Relaxed structures from a DFT study of one Cs atom on free-standing monolayer 1H-MoS2 with Re in place of one Mo

They can include metastable forms and reference structures, such as a clean host or a free molecule. Learned potentials proposed many of the starting structures, and made any amorphous part.

A slab (CsMo26ReS54), relaxed in r2SCAN+rVV10:
82
Lattice="14.2758 8.2421 0 -14.2758 8.2421 0 0 0 17" pbc="T T F"
S -0.001 1.81 5.546
S -4.763 4.574 5.522
S -1.592 4.575 5.517
S 1.589 4.575 5.517
S 4.76 4.574 5.522
S -9.512 7.317 5.517
S -6.345 7.315 5.519
S -3.174 7.318 5.519
S -0.001 7.317 5.522
S 3.172 7.318 5.519
S 6.342 7.315 5.519
S 9.509 7.317 5.517
S -11.09 10.072 5.514
S -7.926 10.063 5.522
S -4.761 10.062 5.519
S -1.591 10.058 5.522
S 1.588 10.058 5.522
S 4.759 10.062 5.519
S 7.924 10.063 5.522
S 11.088 10.072 5.514
S -6.347 12.81 5.522
S -3.177 12.804 5.517
S -0.001 12.793 5.514
S 3.175 12.804 5.517
S 6.345 12.81 5.522
S -1.578 15.562 5.546
S 1.575 15.562 5.546
Mo -1.616 2.753 7.069
Mo 1.614 2.753 7.069
Mo -6.347 5.487 7.074
Mo -3.173 5.491 7.074
Mo -0.001 5.484 7.072
Mo 3.171 5.491 7.073
Mo 6.344 5.487 7.074
Mo -11.077 8.249 7.069
Mo -7.927 8.229 7.074
Mo -4.76 8.232 7.074
Mo -1.589 8.23 7.074
Mo 1.587 8.23 7.074
Mo 4.758 8.232 7.074
Mo 7.925 8.229 7.074
Mo 11.075 8.249 7.069
Mo -9.51 10.984 7.075
Mo -6.344 10.978 7.074
Mo -3.18 10.976 7.074
Mo -0.001 10.969 7.076
Mo 3.177 10.976 7.074
Mo 6.341 10.978 7.074
Mo 9.508 10.984 7.076
Mo -4.759 13.726 7.072
Mo -1.587 13.692 7.069
Mo 1.584 13.692 7.069
Mo 4.757 13.726 7.073
Re -0.002 16.474 7.071
S -0.001 1.823 8.586
S -4.763 4.576 8.626
S -1.591 4.575 8.626
S 1.589 4.575 8.626
S 4.76 4.576 8.626
S -9.512 7.316 8.625
S -6.345 7.316 8.628
S -3.174 7.317 8.628
S -0.001 7.316 8.624
S 3.172 7.317 8.628
S 6.342 7.316 8.628
S 9.51 7.316 8.625
S -11.093 10.071 8.63
S -7.925 10.062 8.626
S -4.761 10.062 8.628
S -1.593 10.057 8.626
S 1.59 10.057 8.626
S 4.759 10.062 8.628
S 7.922 10.062 8.626
S 11.09 10.071 8.63
S -6.346 12.811 8.625
S -3.177 12.804 8.626
S -0.001 12.796 8.63
S 3.175 12.804 8.626
S 6.343 12.811 8.625
S -1.588 15.556 8.586
S 1.586 15.556 8.586
Cs -0.002 16.473 11.486

A slab (CsMo26ReS54), relaxed in r2SCAN+rVV10:
82
Lattice="14.2758 8.2421 0 -14.2758 8.2421 0 0 0 17" pbc="T T F"
S -3.184 1.842 5.519
S -0.001 1.834 5.539
S 3.183 1.843 5.519
S -7.93 4.579 5.528
S -4.762 4.584 5.526
S -1.59 4.582 5.525
S 1.588 4.582 5.525
S 4.76 4.584 5.526
S 7.928 4.579 5.528
S -9.511 7.327 5.523
S -6.345 7.326 5.525
S -3.175 7.325 5.524
S -0.001 7.324 5.526
S 3.173 7.325 5.524
S 6.342 7.326 5.525
S 9.509 7.327 5.523
S -7.926 10.073 5.526
S -4.762 10.072 5.525
S -1.595 10.064 5.524
S 1.592 10.064 5.524
S 4.759 10.072 5.525
S 7.924 10.073 5.526
S -3.181 12.815 5.523
S -0.001 12.807 5.522
S 3.179 12.815 5.523
S -12.703 7.337 5.551
S 12.702 7.337 5.552
Re 0.001 0.035 7.071
Mo -4.766 2.751 7.079
Mo -1.604 2.756 7.078
Mo 1.602 2.756 7.078
Mo 4.764 2.751 7.079
Mo -9.517 5.495 7.08
Mo -6.346 5.497 7.079
Mo -3.173 5.498 7.079
Mo -0.001 5.493 7.078
Mo 3.17 5.498 7.079
Mo 6.343 5.497 7.08
Mo 9.515 5.495 7.08
Mo -7.927 8.241 7.079
Mo -4.76 8.241 7.079
Mo -1.59 8.237 7.078
Mo 1.587 8.237 7.078
Mo 4.758 8.241 7.08
Mo 7.925 8.24 7.079
Mo -11.077 8.264 7.073
Mo 11.074 8.263 7.073
Mo -6.345 10.989 7.08
Mo -3.18 10.986 7.08
Mo -0.001 10.969 7.073
Mo 3.178 10.986 7.08
Mo 6.342 10.989 7.08
Mo -1.595 13.705 7.074
Mo 1.593 13.706 7.074
S -3.185 1.842 8.633
S -0.001 1.832 8.614
S 3.183 1.842 8.634
S -7.93 4.579 8.631
S -4.761 4.584 8.631
S -1.59 4.581 8.631
S 1.587 4.581 8.632
S 4.759 4.584 8.632
S 7.927 4.579 8.631
S -12.696 7.343 8.587
S -9.513 7.33 8.631
S -6.345 7.326 8.633
S -3.174 7.324 8.633
S -0.001 7.324 8.629
S 3.172 7.325 8.633
S 6.342 7.326 8.634
S 9.51 7.33 8.631
S 12.695 7.344 8.586
S -7.927 10.073 8.632
S -4.762 10.071 8.633
S -1.592 10.063 8.628
S 1.59 10.063 8.628
S 4.759 10.071 8.633
S 7.924 10.073 8.632
S -3.18 12.816 8.635
S -0.001 12.794 8.618
S 3.177 12.817 8.634
Cs -0.003 14.624 11.481

A slab (CsMo26ReS54), relaxed in r2SCAN+rVV10:
82
Lattice="14.2758 8.2421 0 -14.2758 8.2421 0 0 0 17" pbc="T T F"
S -3.178 1.843 5.526
S 0.006 1.828 5.547
S -7.924 4.58 5.532
S -4.755 4.584 5.532
S -1.584 4.584 5.53
S 1.59 4.58 5.531
S 4.761 4.584 5.531
S 7.927 4.58 5.531
S -12.679 7.334 5.544
S -9.507 7.329 5.532
S -6.34 7.327 5.53
S -3.168 7.328 5.531
S 0.003 7.327 5.533
S 3.173 7.327 5.53
S 6.343 7.328 5.531
S 9.507 7.328 5.526
S -11.088 10.08 5.528
S -7.924 10.074 5.531
S -4.757 10.072 5.529
S -1.587 10.068 5.531
S 1.592 10.071 5.532
S 4.763 10.074 5.531
S 7.927 10.073 5.533
S -3.174 12.821 5.534
S 0.008 12.818 5.534
S 3.184 12.821 5.529
S 12.719 7.349 5.569
Mo -4.763 2.751 7.084
Mo -1.597 2.76 7.083
Mo 1.606 2.753 7.084
Mo 4.766 2.752 7.085
Mo -9.51 5.495 7.085
Mo -6.34 5.498 7.085
Mo -3.165 5.5 7.085
Mo 0.001 5.495 7.085
Mo 3.173 5.498 7.085
Mo 6.343 5.498 7.085
Mo 9.509 5.501 7.083
Mo -7.923 8.242 7.085
Mo -4.756 8.242 7.085
Mo -1.584 8.241 7.087
Mo 1.59 8.241 7.085
Mo 4.759 8.242 7.086
Mo 7.926 8.241 7.088
Re -14.22 8.263 7.081
Mo -11.083 8.255 7.087
Mo 11.066 8.262 7.08
Mo -6.342 10.99 7.084
Mo -3.174 10.981 7.084
Mo 0 10.978 7.083
Mo 3.182 10.992 7.084
Mo 6.347 10.99 7.085
Mo -1.586 13.715 7.086
Mo 1.606 13.731 7.083
S -3.178 1.843 8.638
S 0.007 1.829 8.617
S 3.188 1.84 8.642
S -7.923 4.58 8.637
S -4.755 4.584 8.636
S -1.584 4.583 8.638
S 1.59 4.58 8.638
S 4.76 4.584 8.638
S 7.926 4.58 8.636
S -12.681 7.334 8.624
S -9.506 7.329 8.638
S -6.34 7.326 8.639
S -3.17 7.326 8.639
S 0.005 7.325 8.637
S 3.173 7.326 8.639
S 6.341 7.327 8.64
S 9.511 7.328 8.643
S 12.718 7.365 8.588
S -7.924 10.074 8.637
S -4.759 10.071 8.638
S -1.587 10.069 8.639
S 1.594 10.07 8.635
S 4.762 10.074 8.639
S 7.927 10.075 8.638
S -3.187 12.814 8.629
S 0.021 12.81 8.628
S 3.186 12.821 8.638
Cs -1.584 13.795 11.474

A slab (CsMo26ReS54), relaxed in r2SCAN+rVV10:
82
Lattice="14.2758 8.2421 0 -14.2758 8.2421 0 0 0 17" pbc="T T F"
S -4.755 4.583 5.522
S -1.58 4.58 5.522
S 1.598 4.576 5.522
S 4.769 4.576 5.525
S -9.506 7.32 5.524
S -6.337 7.321 5.523
S -3.165 7.322 5.524
S 0.009 7.32 5.527
S 3.18 7.319 5.524
S 6.35 7.318 5.524
S 9.516 7.315 5.522
S -11.081 10.07 5.518
S -7.918 10.066 5.525
S -4.752 10.066 5.524
S -1.582 10.061 5.525
S 1.597 10.061 5.525
S 4.764 10.065 5.523
S 7.926 10.064 5.522
S 11.098 10.074 5.52
S -6.338 12.812 5.527
S -3.167 12.807 5.522
S 0.012 12.799 5.518
S 3.181 12.81 5.523
S 6.351 12.815 5.525
S 1.595 15.56 5.54
S 0.01 1.809 5.55
S -1.563 15.568 5.551
Mo -1.602 2.761 7.072
Mo 1.625 2.751 7.073
Mo -6.34 5.492 7.077
Mo -3.164 5.495 7.078
Mo 0.009 5.487 7.079
Mo 3.181 5.492 7.079
Mo 6.353 5.489 7.079
Re -14.24 8.221 7.071
Mo -11.08 8.245 7.077
Mo -7.921 8.232 7.078
Mo -4.751 8.235 7.078
Mo -1.58 8.234 7.079
Mo 1.596 8.234 7.079
Mo 4.765 8.234 7.078
Mo 7.932 8.23 7.078
Mo 11.08 8.244 7.072
Mo -9.503 10.985 7.078
Mo -6.335 10.981 7.079
Mo -3.168 10.979 7.079
Mo 0.008 10.974 7.078
Mo 3.183 10.981 7.078
Mo 6.347 10.982 7.077
Mo 9.506 10.992 7.071
Mo -4.751 13.728 7.079
Mo -1.574 13.695 7.073
Mo 1.594 13.71 7.077
Mo 4.764 13.73 7.078
S 0.018 1.811 8.587
S -4.758 4.581 8.627
S -1.58 4.578 8.633
S 1.599 4.574 8.63
S 4.769 4.576 8.631
S -9.506 7.319 8.631
S -6.338 7.32 8.632
S -3.166 7.321 8.632
S 0.009 7.32 8.63
S 3.18 7.32 8.633
S 6.349 7.318 8.632
S 9.518 7.316 8.633
S -11.081 10.071 8.633
S -7.918 10.065 8.631
S -4.752 10.065 8.633
S -1.581 10.061 8.631
S 1.597 10.062 8.631
S 4.765 10.066 8.632
S 7.927 10.067 8.627
S 11.086 10.081 8.616
S -6.338 12.811 8.63
S -3.164 12.807 8.63
S 0.011 12.798 8.632
S 3.181 12.81 8.631
S 6.351 12.815 8.628
S -1.561 15.558 8.585
S 1.593 15.561 8.612
Cs 12.66 9.156 11.482
